Relaxed structures from a DFT study of the reaction OH* + MeOH → OMe* + H2O (surface group's replacement) on hydroxylated monoclinic HfO2(-111), with 2.3 terminal OH and 2.3 bridging OH per nm²

They can include metastable forms, forms that only their symmetry keeps from distorting, and reference structures, such as a clean host or a free molecule. Many lattices were held, and may come from another functional. Learned potentials proposed many of the starting structures, and made any amorphous part.

A slab (1 C, 16 H, 36 Hf and 79 O atoms), relaxed in r2SCAN+rVV10 with the first 45 atoms held:
132
Lattice="11.8704 0 0 -4.9449 11.0328 0 0 0 25" pbc="T T F"
H 5.751 0.775 6.004
H 0.148 4.439 6
H 6.411 8.122 6.001
O 6.536 0.742 6.556
O 0.933 4.409 6.553
O 7.196 8.091 6.554
H 7.313 2.317 6.789
H 1.708 5.995 6.787
H -3.897 9.674 6.787
O 7.827 3.063 7.194
O 2.221 6.74 7.193
O -3.384 10.418 7.194
O 10.59 0.437 7.717
O 4.985 4.115 7.717
O -0.62 7.793 7.717
O 4.18 0.523 7.891
O -1.425 4.201 7.891
O 4.84 7.878 7.891
O 1.743 1.992 8.309
Hf 9.5 2.307 8.263
O 8.008 5.67 8.308
Hf 3.895 5.984 8.263
O 2.403 9.348 8.307
Hf -1.71 9.662 8.263
Hf 6.26 0.164 8.485
O 8.253 0.694 8.528
Hf 3.756 2.563 8.468
Hf 0.655 3.841 8.484
O 2.648 4.372 8.528
Hf -1.849 6.241 8.467
Hf 6.92 7.519 8.484
O -2.957 8.05 8.527
Hf 4.416 9.918 8.467
Hf 0.508 0.409 8.787
Hf 6.774 4.087 8.787
Hf 1.168 7.764 8.787
O 5.817 2.116 9.188
O 0.213 5.793 9.187
O 6.478 9.47 9.187
O -0.556 2.245 9.378
O 5.71 5.923 9.378
O 0.104 9.6 9.378
O 8.502 3.201 9.728
O 2.897 6.879 9.728
O -2.708 10.556 9.728
O 3.704 2.767 10.435
O -1.906 6.449 10.434
O 4.359 10.129 10.442
O 6.621 0.151 10.794
O 1.005 3.829 10.776
O 7.268 7.511 10.791
O 0.207 0.299 10.941
O 6.474 3.973 10.941
O 0.866 7.655 10.938
Hf 5.5 1.976 11.295
Hf -0.116 5.655 11.291
Hf 6.132 9.348 11.319
Hf -0.269 2.28 11.539
Hf 5.997 5.959 11.539
Hf 0.395 9.639 11.54
O 4.226 0.415 11.602
O -1.385 4.093 11.604
O 4.879 7.765 11.616
O 9.628 1.683 11.688
O 4.018 5.361 11.672
O -1.588 9.04 11.675
Hf -2.695 10.855 11.743
Hf 8.511 3.491 11.751
Hf 2.901 7.171 11.751
Hf 8.382 0.105 12.022
Hf 2.756 3.797 11.975
Hf -2.852 7.472 11.979
O 1.769 1.804 12.34
O 8.035 5.475 12.349
O 2.422 9.152 12.361
O 7.241 1.944 12.52
O 1.622 5.621 12.498
O -3.969 9.308 12.512
O 4.548 3.005 12.843
O -1.064 6.683 12.845
O 5.198 10.338 12.885
O -0.272 2.571 13.563
O 5.988 6.214 13.571
O 0.366 9.894 13.573
O 8.795 3.539 13.917
O 3.177 7.179 13.9
O -2.388 10.894 13.898
O 2.43 3.667 14.075
O -3.19 7.34 14.086
O 3.085 11.01 14.127
Hf 1.471 1.699 14.482
Hf 7.729 5.363 14.498
Hf 2.115 9.03 14.503
O 5.588 1.401 14.747
O -0.02 5.085 14.746
Hf -3.621 9.31 14.737
Hf 7.585 1.936 14.801
Hf 4.488 3.218 14.807
Hf 1.975 5.608 14.791
Hf -1.124 6.895 14.808
O 6.258 8.747 14.779
O 0.252 0.118 14.897
Hf 5.134 10.568 14.935
Hf -1.267 3.481 15.024
O 6.501 3.779 15.001
Hf 4.985 7.15 15.022
O 0.886 7.451 15.004
Hf -0.603 10.834 15.035
O 9.655 1.606 15.418
O 4.051 5.252 15.406
O -1.591 8.935 15.412
O 3.882 8.95 15.543
O 3.256 1.667 15.57
O -2.352 5.349 15.573
O 0.422 2.726 16.083
O 6.671 6.387 16.102
O 1.062 10.067 16.096
H 0.942 3.485 16.475
H 7.176 7.12 16.512
H 1.583 10.818 16.493
O 7.293 1.333 16.731
O 1.696 5.001 16.721
O -3.969 8.91 16.764
H 6.562 9.729 17.084
O 5.734 10.309 17.113
H 8.091 1.285 17.264
H 2.499 4.957 17.251
H -3.187 8.925 17.325
H -0.256 1.09 17.575
C 10.956 0.346 18.029
H 10.008 0.816 18.295
H 6.461 10.966 18.935

A slab (1 C, 14 H, 36 Hf and 78 O atoms), relaxed in r2SCAN+rVV10 with the first 45 atoms held:
129
Lattice="11.8704 0 0 -4.9449 11.0328 0 0 0 25" pbc="T T F"
H 5.751 0.775 6.004
H 0.148 4.439 6
H 6.411 8.122 6.001
O 6.536 0.742 6.556
O 0.933 4.409 6.553
O 7.196 8.091 6.554
H 7.313 2.317 6.789
H 1.708 5.995 6.787
H -3.897 9.674 6.787
O 7.827 3.063 7.194
O 2.221 6.74 7.193
O -3.384 10.418 7.194
O 10.59 0.437 7.717
O 4.985 4.115 7.717
O -0.62 7.793 7.717
O 4.18 0.523 7.891
O -1.425 4.201 7.891
O 4.84 7.878 7.891
O 1.743 1.992 8.309
Hf 9.5 2.307 8.263
O 8.008 5.67 8.308
Hf 3.895 5.984 8.263
O 2.403 9.348 8.307
Hf -1.71 9.662 8.263
Hf 6.26 0.164 8.485
O 8.253 0.694 8.528
Hf 3.756 2.563 8.468
Hf 0.655 3.841 8.484
O 2.648 4.372 8.528
Hf -1.849 6.241 8.467
Hf 6.92 7.519 8.484
O -2.957 8.05 8.527
Hf 4.416 9.918 8.467
Hf 0.508 0.409 8.787
Hf 6.774 4.087 8.787
Hf 1.168 7.764 8.787
O 5.817 2.115 9.188
O 0.213 5.793 9.187
O 6.478 9.47 9.187
O -0.555 2.245 9.378
O 5.71 5.923 9.378
O 0.105 9.6 9.378
O 8.502 3.201 9.729
O 2.897 6.879 9.728
O -2.708 10.556 9.728
O 3.696 2.77 10.43
O -1.898 6.435 10.434
O 4.361 10.117 10.44
O 6.613 0.143 10.788
O 1.006 3.835 10.78
O 7.271 7.525 10.802
O 0.204 0.288 10.938
O 6.467 3.982 10.947
O 0.862 7.653 10.939
Hf 5.498 1.987 11.285
Hf -0.101 5.652 11.294
Hf 6.135 9.333 11.284
Hf -0.271 2.279 11.54
Hf 0.383 9.628 11.549
O 4.227 0.41 11.588
O -1.376 4.087 11.615
Hf 5.991 5.971 11.613
O 4.877 7.772 11.606
O 9.628 1.669 11.677
Hf 8.509 3.491 11.749
O 4.023 5.369 11.705
O -1.608 9.037 11.675
Hf -2.684 10.877 11.728
Hf 2.911 7.177 11.77
Hf 8.355 0.116 11.988
Hf 2.753 3.801 11.982
Hf -2.84 7.44 11.967
O 1.757 1.805 12.323
O 8.049 5.467 12.331
O 2.408 9.157 12.36
O 7.234 1.953 12.49
O 1.638 5.637 12.504
O -3.984 9.311 12.543
O 4.53 2.986 12.822
O -1.053 6.675 12.845
O 5.227 10.32 12.874
O -0.296 2.514 13.573
O 6.039 6.292 13.626
O 0.317 9.845 13.592
O 8.797 3.515 13.912
O -2.394 10.914 13.863
O 3.188 7.241 13.975
O 8.017 0.007 14.053
O 2.376 3.632 14.059
O -3.17 7.33 14.066
Hf 1.473 1.709 14.492
Hf 7.71 5.348 14.487
Hf 2.111 9.047 14.509
Hf -3.628 9.313 14.601
O 5.585 1.354 14.717
O -0.012 5.075 14.73
Hf 7.576 1.918 14.795
Hf 4.478 3.195 14.783
Hf 2.009 5.613 14.8
Hf -1.121 6.869 14.813
Hf 5.163 10.61 14.832
O 0.283 0.102 15.004
Hf -1.262 3.479 15.03
O 6.502 3.737 14.989
O 0.863 7.462 15.017
O 6.342 8.794 15.098
Hf -0.626 10.831 15.056
O 4.068 5.156 15.202
Hf 4.937 7.187 15.288
O 9.657 1.573 15.424
O -1.761 8.97 15.487
O 3.908 9.141 15.51
O 3.252 1.645 15.575
O -2.338 5.323 15.559
O 0.421 2.729 16.089
O 6.765 6.301 16.101
O 1.039 10.063 16.105
H 0.951 3.461 16.502
H 1.558 10.815 16.507
O 7.285 1.315 16.723
O 1.759 5.037 16.719
H 6.654 5.881 16.958
O 4.223 6.983 17.123
H 2.562 5.152 17.244
H 8.077 1.268 17.266
H 3.584 8.8 17.891
C 3.787 7.766 18.2
H 2.861 7.35 18.619
H 4.541 7.781 18.998

A slab (1 C, 14 H, 36 Hf and 78 O atoms), relaxed in r2SCAN+rVV10 with the first 45 atoms held:
129
Lattice="11.8704 0 0 -4.9449 11.0328 0 0 0 25" pbc="T T F"
H 5.751 0.775 6.004
H 0.148 4.439 6
H 6.411 8.122 6.001
O 6.536 0.742 6.556
O 0.933 4.409 6.553
O 7.196 8.091 6.554
H 7.313 2.317 6.789
H 1.708 5.995 6.787
H -3.897 9.674 6.787
O 7.827 3.063 7.194
O 2.221 6.74 7.193
O -3.384 10.418 7.194
O 10.59 0.437 7.717
O 4.985 4.115 7.717
O -0.62 7.793 7.717
O 4.18 0.523 7.891
O -1.425 4.201 7.891
O 4.84 7.878 7.891
O 1.743 1.992 8.309
Hf 9.5 2.307 8.263
O 8.008 5.67 8.308
Hf 3.895 5.984 8.263
O 2.403 9.348 8.307
Hf -1.71 9.662 8.263
Hf 6.26 0.164 8.485
O 8.253 0.694 8.528
Hf 3.756 2.563 8.468
Hf 0.655 3.841 8.484
O 2.648 4.372 8.528
Hf -1.849 6.241 8.467
Hf 6.92 7.519 8.484
O -2.957 8.05 8.527
Hf 4.416 9.918 8.467
Hf 0.508 0.409 8.787
Hf 6.774 4.087 8.787
Hf 1.168 7.764 8.787
O 5.817 2.115 9.188
O 0.213 5.793 9.187
O 6.478 9.47 9.187
O -0.555 2.245 9.378
O 5.71 5.923 9.378
O 0.105 9.6 9.378
O 8.502 3.201 9.729
O 2.897 6.879 9.728
O -2.708 10.556 9.728
O 3.696 2.77 10.43
O -1.899 6.435 10.434
O 4.361 10.116 10.44
O 6.613 0.144 10.789
O 1.006 3.834 10.78
O 7.271 7.525 10.802
O 0.204 0.288 10.938
O 6.467 3.981 10.947
O 0.862 7.653 10.938
Hf 5.497 1.988 11.286
Hf -0.101 5.652 11.294
Hf 6.135 9.333 11.284
Hf -0.271 2.279 11.54
Hf 0.383 9.628 11.549
O 4.226 0.411 11.588
O -1.376 4.087 11.617
Hf 5.992 5.97 11.611
O 4.877 7.772 11.608
O 9.627 1.669 11.677
Hf 8.509 3.49 11.75
O 4.024 5.369 11.704
O -1.609 9.037 11.674
Hf -2.684 10.877 11.728
Hf 2.91 7.177 11.769
Hf 8.355 0.116 11.989
Hf 2.753 3.801 11.982
Hf -2.84 7.44 11.967
O 1.757 1.806 12.323
O 8.049 5.468 12.331
O 2.407 9.157 12.36
O 7.234 1.953 12.49
O 1.638 5.636 12.502
O -3.985 9.311 12.543
O 4.53 2.987 12.824
O -1.053 6.677 12.845
O 5.227 10.321 12.875
O -0.297 2.51 13.573
O 6.039 6.287 13.624
O 0.316 9.845 13.592
O 8.795 3.514 13.912
O -2.395 10.914 13.863
O 3.185 7.24 13.973
O 8.016 0.006 14.053
O 2.377 3.632 14.061
O -3.171 7.329 14.066
Hf 1.473 1.708 14.493
Hf 7.71 5.348 14.487
Hf 2.11 9.047 14.508
Hf -3.628 9.312 14.601
O 5.584 1.355 14.718
O -0.014 5.073 14.721
Hf 7.575 1.918 14.796
Hf 4.477 3.197 14.785
Hf 2.006 5.613 14.802
Hf -1.121 6.867 14.813
Hf 5.162 10.609 14.833
O 0.282 0.101 15.006
Hf -1.263 3.479 15.029
O 6.502 3.737 14.993
O 0.862 7.461 15.017
O 6.342 8.793 15.1
Hf -0.626 10.831 15.056
O 4.067 5.159 15.209
Hf 4.937 7.187 15.278
O 9.655 1.573 15.424
O -1.762 8.972 15.488
O 3.908 9.138 15.509
O 3.251 1.645 15.575
O -2.336 5.322 15.559
O 0.42 2.729 16.088
O 6.769 6.306 16.1
O 1.04 10.064 16.105
H 0.949 3.461 16.503
H 1.56 10.817 16.505
O 7.284 1.308 16.722
O 1.746 5.035 16.717
H 6.639 5.873 16.949
O 4.226 6.973 17.125
H 8.076 1.257 17.265
H 2.53 5.185 17.261
H 3.204 8.588 17.93
C 4.016 7.889 18.171
H 4.918 8.482 18.381
H 3.746 7.35 19.088

A slab (1 C, 14 H, 36 Hf and 78 O atoms), relaxed in r2SCAN+rVV10 with the first 45 atoms held:
129
Lattice="11.8704 0 0 -4.9449 11.0328 0 0 0 25" pbc="T T F"
H 5.751 0.775 6.004
H 0.148 4.439 6
H 6.411 8.122 6.001
O 6.536 0.742 6.556
O 0.933 4.409 6.553
O 7.196 8.091 6.554
H 7.313 2.317 6.789
H 1.708 5.995 6.787
H -3.897 9.674 6.787
O 7.827 3.063 7.194
O 2.221 6.74 7.193
O -3.384 10.418 7.194
O 10.59 0.437 7.717
O 4.985 4.115 7.717
O -0.62 7.793 7.717
O 4.18 0.523 7.891
O -1.425 4.201 7.891
O 4.84 7.878 7.891
O 1.743 1.992 8.309
Hf 9.5 2.307 8.263
O 8.008 5.67 8.308
Hf 3.895 5.984 8.263
O 2.403 9.348 8.307
Hf -1.71 9.662 8.263
Hf 6.26 0.164 8.485
O 8.253 0.694 8.528
Hf 3.756 2.563 8.468
Hf 0.655 3.841 8.484
O 2.648 4.372 8.528
Hf -1.849 6.241 8.467
Hf 6.92 7.519 8.484
O -2.957 8.05 8.527
Hf 4.416 9.918 8.467
Hf 0.508 0.409 8.787
Hf 6.774 4.087 8.787
Hf 1.168 7.764 8.787
O 5.817 2.115 9.188
O 0.213 5.793 9.187
O 6.478 9.47 9.187
O -0.555 2.245 9.378
O 5.71 5.923 9.378
O 0.105 9.6 9.378
O 8.502 3.201 9.729
O 2.897 6.879 9.728
O -2.708 10.556 9.728
O 3.699 2.766 10.436
O -1.906 6.446 10.436
O 4.359 10.12 10.435
O 6.611 0.151 10.782
O 1.005 3.828 10.784
O 7.271 7.504 10.784
O 0.207 0.299 10.937
O 6.472 3.975 10.938
O 0.867 7.653 10.938
Hf 5.49 1.979 11.295
Hf -0.116 5.657 11.294
Hf 6.152 9.334 11.295
Hf -0.269 2.278 11.543
Hf 5.997 5.955 11.543
Hf 0.392 9.633 11.542
O 4.225 0.413 11.62
O -1.38 4.091 11.619
O 4.886 7.768 11.622
O 9.623 1.685 11.674
O 4.017 5.361 11.674
O -1.585 9.039 11.678
Hf 8.511 3.495 11.752
Hf 2.905 7.173 11.751
Hf -2.701 10.85 11.753
Hf 8.359 0.118 11.984
Hf 2.753 3.795 11.986
Hf -2.852 7.474 11.989
O 1.767 1.797 12.353
O 8.034 5.474 12.354
O 2.429 9.152 12.352
O 7.236 1.949 12.504
O 1.631 5.627 12.504
O -3.971 9.305 12.5
O 4.548 3.012 12.843
O -1.06 6.687 12.844
O 5.21 10.372 12.839
O -0.282 2.529 13.576
O 5.981 6.197 13.574
O 0.387 9.894 13.572
O 8.795 3.527 13.92
O 3.189 7.206 13.919
O -2.422 10.885 13.922
O 2.422 3.656 14.083
O -3.189 7.33 14.087
O 3.085 11.011 14.082
Hf 1.463 1.684 14.51
Hf 7.73 5.36 14.508
Hf 2.124 9.04 14.51
O 5.59 1.395 14.731
O -0.016 5.069 14.732
O 6.247 8.743 14.707
Hf 7.586 1.928 14.796
Hf 4.488 3.213 14.808
Hf 1.979 5.607 14.796
Hf -1.118 6.887 14.809
Hf -3.62 9.282 14.813
Hf 5.151 10.564 14.805
O 0.237 0.093 15.013
Hf -1.265 3.468 15.034
O 6.503 3.772 15.009
Hf 5 7.149 15.025
O 0.897 7.45 15.001
Hf -0.603 10.827 15.026
O 9.656 1.57 15.399
O 4.05 5.249 15.398
O -1.551 8.925 15.369
O 3.261 1.663 15.57
O -2.345 5.336 15.572
O 3.923 9.018 15.571
O 0.412 2.718 16.095
O 6.678 6.405 16.093
O 1.068 10.073 16.093
H 0.929 3.474 16.491
H 7.189 7.175 16.464
H 1.585 10.827 16.493
O 7.296 1.328 16.722
O 1.689 5.008 16.722
O 7.952 8.719 16.724
H 8.086 1.286 17.269
H 2.478 4.967 17.27
H -2.108 8.663 17.745
C -3.187 8.756 17.927
H -3.366 9.7 18.458
H -3.504 7.936 18.583

A slab (1 C, 14 H, 36 Hf and 78 O atoms), relaxed in r2SCAN+rVV10 with the first 45 atoms held:
129
Lattice="11.8704 0 0 -4.9449 11.0328 0 0 0 25" pbc="T T F"
H 5.751 0.775 6.004
H 0.148 4.439 6
H 6.411 8.122 6.001
O 6.536 0.742 6.556
O 0.933 4.409 6.553
O 7.196 8.091 6.554
H 7.313 2.317 6.789
H 1.708 5.995 6.787
H -3.897 9.674 6.787
O 7.827 3.063 7.194
O 2.221 6.74 7.193
O -3.384 10.418 7.194
O 10.59 0.437 7.717
O 4.985 4.115 7.717
O -0.62 7.793 7.717
O 4.18 0.523 7.891
O -1.425 4.201 7.891
O 4.84 7.878 7.891
O 1.743 1.992 8.309
Hf 9.5 2.307 8.263
O 8.008 5.67 8.308
Hf 3.895 5.984 8.263
O 2.403 9.348 8.307
Hf -1.71 9.662 8.263
Hf 6.26 0.164 8.485
O 8.253 0.694 8.528
Hf 3.756 2.563 8.468
Hf 0.655 3.841 8.484
O 2.648 4.372 8.528
Hf -1.849 6.241 8.467
Hf 6.92 7.519 8.484
O -2.957 8.05 8.527
Hf 4.416 9.918 8.467
Hf 0.508 0.409 8.787
Hf 6.774 4.087 8.787
Hf 1.168 7.764 8.787
O 5.817 2.116 9.188
O 0.213 5.793 9.187
O 6.478 9.47 9.187
O -0.556 2.245 9.378
O 5.71 5.923 9.378
O 0.104 9.6 9.378
O 8.502 3.201 9.728
O 2.897 6.879 9.728
O -2.708 10.556 9.728
O 3.698 2.766 10.437
O -1.906 6.446 10.436
O 4.359 10.12 10.435
O 6.611 0.15 10.782
O 1.005 3.828 10.784
O 7.271 7.504 10.784
O 0.207 0.299 10.937
O 6.472 3.975 10.938
O 0.867 7.653 10.938
Hf 5.49 1.979 11.295
Hf -0.116 5.657 11.294
Hf 6.152 9.334 11.295
Hf -0.269 2.278 11.543
Hf 5.996 5.955 11.543
Hf 0.392 9.633 11.542
O 4.225 0.413 11.62
O -1.381 4.09 11.618
O 4.886 7.768 11.622
O 9.623 1.684 11.674
O 4.017 5.361 11.674
O -1.585 9.039 11.678
Hf 8.51 3.494 11.752
Hf 2.905 7.172 11.751
Hf -2.701 10.85 11.752
Hf 8.359 0.117 11.984
Hf 2.753 3.795 11.986
Hf -2.853 7.474 11.988
O 1.766 1.797 12.353
O 8.034 5.474 12.353
O 2.429 9.152 12.353
O 7.236 1.949 12.503
O 1.63 5.627 12.504
O -3.971 9.305 12.499
O 4.548 3.012 12.843
O -1.06 6.686 12.844
O 5.21 10.372 12.839
O -0.282 2.53 13.576
O 5.981 6.197 13.574
O 0.387 9.893 13.572
O 8.795 3.527 13.92
O 3.189 7.206 13.919
O -2.422 10.885 13.923
O 2.422 3.656 14.083
O -3.189 7.329 14.087
O 3.084 11.01 14.082
Hf 1.463 1.684 14.51
Hf 7.73 5.359 14.507
Hf 2.124 9.04 14.509
O 5.589 1.395 14.732
O -0.016 5.069 14.733
O 6.247 8.743 14.706
Hf 7.585 1.928 14.797
Hf 4.488 3.213 14.809
Hf 1.978 5.607 14.797
Hf -1.119 6.887 14.808
Hf -3.62 9.283 14.812
Hf 5.151 10.564 14.804
O 0.236 0.093 15.012
Hf -1.265 3.468 15.034
O 6.503 3.771 15.009
Hf 4.999 7.149 15.024
O 0.897 7.449 15
Hf -0.604 10.827 15.027
O 9.656 1.57 15.399
O 4.05 5.249 15.399
O -1.551 8.924 15.367
O 3.261 1.663 15.571
O -2.346 5.336 15.572
O 3.923 9.018 15.571
O 0.412 2.717 16.096
O 6.678 6.404 16.094
O 1.068 10.072 16.093
H 0.928 3.474 16.491
H 7.189 7.171 16.467
H 1.585 10.826 16.493
O 7.295 1.33 16.723
O 1.689 5.009 16.723
O 7.955 8.73 16.726
H 8.086 1.287 17.269
H 2.479 4.966 17.271
H -2.105 8.653 17.745
C -3.18 8.787 17.925
H -3.326 9.756 18.419
H -3.519 8.004 18.613

A slab (1 C, 14 H, 36 Hf and 78 O atoms), relaxed in r2SCAN+rVV10 with the first 45 atoms held:
129
Lattice="11.8704 0 0 -4.9449 11.0328 0 0 0 25" pbc="T T F"
H 5.751 0.775 6.004
H 0.148 4.439 6
H 6.411 8.122 6.001
O 6.536 0.742 6.556
O 0.933 4.409 6.553
O 7.196 8.091 6.554
H 7.313 2.317 6.789
H 1.708 5.995 6.787
H -3.897 9.674 6.787
O 7.827 3.063 7.194
O 2.221 6.74 7.193
O -3.384 10.418 7.194
O 10.59 0.437 7.717
O 4.985 4.115 7.717
O -0.62 7.793 7.717
O 4.18 0.523 7.891
O -1.425 4.201 7.891
O 4.84 7.878 7.891
O 1.743 1.992 8.309
Hf 9.5 2.307 8.263
O 8.008 5.67 8.308
Hf 3.895 5.984 8.263
O 2.403 9.348 8.307
Hf -1.71 9.662 8.263
Hf 6.26 0.164 8.485
O 8.253 0.694 8.528
Hf 3.756 2.563 8.468
Hf 0.655 3.841 8.484
O 2.648 4.372 8.528
Hf -1.849 6.241 8.467
Hf 6.92 7.519 8.484
O -2.957 8.05 8.527
Hf 4.416 9.918 8.467
Hf 0.508 0.409 8.787
Hf 6.774 4.087 8.787
Hf 1.168 7.764 8.787
O 5.817 2.116 9.188
O 0.213 5.793 9.187
O 6.478 9.47 9.187
O -0.556 2.245 9.378
O 5.71 5.923 9.378
O 0.104 9.6 9.378
O 8.502 3.201 9.728
O 2.897 6.879 9.728
O -2.708 10.556 9.728
O 3.709 2.786 10.429
O -1.911 6.454 10.435
O 4.372 10.135 10.442
O 6.621 0.144 10.795
O 1.006 3.84 10.771
O 7.284 7.525 10.8
O 0.203 0.291 10.948
O 6.473 3.978 10.937
O 0.863 7.662 10.945
Hf 5.498 1.977 11.288
Hf -0.113 5.656 11.28
Hf 6.155 9.337 11.295
Hf -0.268 2.286 11.536
Hf 5.997 5.967 11.538
O 4.22 0.417 11.557
O -1.389 4.084 11.589
O 4.88 7.771 11.567
Hf 0.377 9.645 11.592
O 9.632 1.661 11.711
O 4.033 5.374 11.704
O -1.6 9.039 11.693
Hf -2.692 10.872 11.739
Hf 8.511 3.479 11.753
Hf 2.901 7.187 11.756
Hf 8.352 0.101 12.002
Hf 2.758 3.811 11.967
Hf -2.851 7.47 12.008
O 1.768 1.829 12.316
O 8.025 5.46 12.348
O 2.415 9.155 12.372
O 7.229 1.942 12.511
O 1.631 5.639 12.493
O -3.971 9.318 12.57
O 4.555 3 12.83
O -1.082 6.642 12.829
O 5.188 10.255 12.887
O -0.263 2.58 13.555
O 6.033 6.345 13.568
O 0.375 9.954 13.614
O -2.348 10.961 13.841
O 8.792 3.514 13.918
O 3.219 7.214 13.918
O 2.451 3.694 14.056
O -3.228 7.311 14.115
O 3.088 11.024 14.1
Hf 1.489 1.723 14.472
Hf 7.763 5.364 14.483
Hf 2.085 9.064 14.518
O 0.019 5.04 14.743
Hf -3.523 9.383 14.744
O 0.231 0.142 14.811
O 5.565 1.395 14.811
Hf 7.561 1.915 14.815
Hf 4.502 3.224 14.789
Hf 2.003 5.619 14.798
Hf -1.102 6.836 14.784
Hf 5.168 10.581 14.835
Hf -1.255 3.456 15.034
O 6.509 3.785 15.01
Hf 5.017 7.181 15.047
O 0.915 7.433 14.995
O -1.495 8.805 15.119
O 6.399 8.795 15.141
Hf -0.715 10.834 15.182
O 9.672 1.557 15.416
O 4.084 5.294 15.431
O 3.93 9.02 15.543
O 3.256 1.764 15.562
O -2.339 5.295 15.572
O 0.422 2.699 16.087
O 6.628 6.264 16.139
O 1.043 10.06 16.136
O -2.614 10.395 16.439
H 0.943 3.453 16.482
H 1.56 10.803 16.541
O 1.722 4.984 16.717
H 6.336 5.504 16.658
O 7.325 1.361 16.759
H 8.141 1.308 17.266
H 2.517 4.944 17.257
H 0.68 0.207 17.39
C 1.754 0.044 17.542
H 2.22 1.025 17.679
H -3.047 10.483 18.452
